r²SCAN shifted to the HSE06 gap gives ZnAu2S4O16 (No. 43) an index of refraction for a-polarized light (589 nm) of 2.04, a refractive index n_b at 589 nm of 1.71 and a n (E ∥ c, λ = 589 nm) of 2.06.
r²SCAN+rVV10 shifted to the HSE06 gap gives C12H14N6Ni (No. 2) a RI at 589 nm (vibration direction 30° from b) of 1.56, a refractive index at 589 nm for light polarized at 46° to a of 1.83 and a principal refractive index at 589 nm (axis inclined 48° to c) of 1.86.
r²SCAN+rVV10 predicts that GaInZnTe2S2 (No. 5) has a bulk modulus of elasticity of 40.0 GPa.
r²SCAN+rVV10 predicts that Ti(SeO3)2 (R3) has a bulk modulus K of 34 GPa.
DFT-r2SCAN gives FeY2B10 (No. 55) a free-carrier plasma frequency of 2.46 eV, a Fermi velocity v_F (rms) of 4.24 ×10⁵ m/s, a product of resistivity and mean free path of 35.9 ×10⁻¹⁶ Ω m², a plasma frequency along the direction where it is lowest of 1.89 eV, a ħω_p (max) of 3.05 eV and a resistivity–mean free path product along the best axis of 23.9 ×10⁻¹⁶ Ω m².
r²SCAN+rVV10 predicts that SiS2 (silicon disulfide) (No. 14) has a m*_e (∥ layers) of 0.62 m0, a density-of-states mass of conduction electrons of 1.3 m0, a conduction-band effective DOS at room temperature of 3.5e+19 per cm³, an energy difference between the first and second conduction bands of 0.09 eV, a valence-band hole effective mass of 7.2 m0 and a hole eff. mass (in-plane) of 6.2 m0.
DFT-r2SCAN predicts that SnNi2Hf2 (No. 65) has a DOS at the Fermi level of 0.49 per eV per atom.
DFT-r2SCAN predicts that AgMgY (No. 189) has a real part of the dielectric function at 633 nm of -10 and an imaginary part of the relative permittivity at 633 nm of 17.
DFT-r2SCAN predicts that HfTiAs2 (P-6m2) (remark: metallic, and in good metals electrons carry most of the heat) has a K/G of 1.70, a longitudinal wave speed c_L of 5.24 km s⁻¹, a sound velocity v_T (shear mode) of 3.01 km s⁻¹, an average speed of sound of 3.34 km s⁻¹, a Debye temperature of 376 K and a κ_ph,min of 0.89 W/m-K.
DFT-r2SCAN predicts that RuLaGeF (No. 129) has an unsigned quadrupole coupling constant (QCC) of Ru of 88.9 MHz, a frequency of the uppermost Ru NQR line of 26.7 MHz, an EFG V_zz (Ge) of 1.21 ×10²¹ V/m², an EFG asymmetry parameter η at the Ge site of 0.00, an unsigned quadrupole coupling constant (QCC) of Ge of 5.75 MHz and a frequency of the uppermost Ge NQR line of 0.958 MHz.
DFT-r2SCAN predicts that Zn2Mg3Sr2 (No. 12) (remark: metallic, and in good metals electrons carry most of the heat) has an electronic thermal conductivity from the Wiedemann–Franz law at room temperature of 30 W/m-K, a K/G of 2.00, a longitudinal wave speed c_L of 3.95 km s⁻¹, a sound velocity v_T (shear mode) of 2.17 km s⁻¹, an average speed of sound of 2.41 km s⁻¹, a Debye temperature of 239 K and a κ_ph,min of 0.51 W/m-K.
r²SCAN+U+rVV10 predicts that MnZnBr4 (No. 166) has a convex hull distance ΔE_hull of 25 meV/atom and a calculated density of 4.71 g/cc.
r²SCAN+U+rVV10 gives Tl2VCl5F (I4mm) a magnetic moment per atom of 0.00 Bohr magnetons per atom.
r²SCAN+rVV10 predicts that RbAuP (Cmce) has an EFG V_zz (Rb) of -2.62 ×10²¹ V/m², an EFG asymmetry parameter η at the Rb site of 0.87, an unsigned quadrupole coupling constant (QCC) of Rb of 8.44 MHz, a frequency of the uppermost Rb NQR line of 4.73 MHz, an EFG V_zz (P) of 7.28 ×10²¹ V/m² and an EFG asymmetry parameter η at the P site of 0.48.
r²SCAN+U+rVV10 shifted to the HSE06 gap predicts that Ti2NaI6 (No. 5) has a refractive index in the long-wavelength limit of 2.29, a clamped-ion dielectric permittivity ε(∞) of 5.23, a n at 589 nm of 2.28, a long-wavelength birefringence of 0.267, an optical anisotropy Δn (589 nm) of 0.093 and a lowest photon energy with direct absorption coefficient α_dir ≥ 1 μm⁻¹ of 1.09 eV.
DFT-r2SCAN gives HfNbO4 (P21/c) a formation energy per atom of -3.21 eV/atom.
DFT-r2SCAN predicts that AgPd7P2 (No. 139) has a real part of the dielectric function at 633 nm of -3.4 and an imaginary part of the relative permittivity at 633 nm of 15.
DFT-r2SCAN predicts that Zr4HfSc3N8 (No. 166) has a stiffness coefficient c11 of 476 GPa, a stiffness coefficient c12 of 122 GPa, a stiffness coefficient c13 of 139 GPa, a stiffness coefficient c33 of 460 GPa, a stiffness coefficient c44 of 186 GPa and a stiffness coefficient c14 of -16.3 GPa.
DFT-r2SCAN gives Au4Sr2Ge3Sb (No. 115) a theoretical band gap E_g of 0.00 eV.
DFT-HSE06 predicts that RuLi4H6 (No. 167) has a theoretical band gap E_g of 3.86 eV.
DFT-r2SCAN predicts that Ir2RhSi2 (No. 164) has an interband imaginary permittivity ε″ at 3 eV of 12 and an interband imaginary permittivity ε″ at 5 eV of 9.6.
r²SCAN+SOC gives CrAuS2 (No. 166) a magnetic anisotropy energy density of -0.53 MJ/m³ and an E_MAE of -0.26 meV per magnetic atom.
DFT-HSE06 predicts that TiSrF5 (No. 15) has a theoretical band gap E_g of 3.55 eV.
DFT-r2SCAN gives Hf3GeAs2 (Immm) an interband imaginary permittivity ε″ at 0.5 eV of 16, an interband imaginary permittivity ε″ at 0.75 eV of 8.5, an interband imaginary permittivity ε″ at 1 eV of 9.1, an interband imaginary permittivity ε″ at 1.25 eV of 8.7, an interband imaginary permittivity ε″ at 1.5 eV of 8.3 and an interband imaginary permittivity ε″ at 2 eV of 10.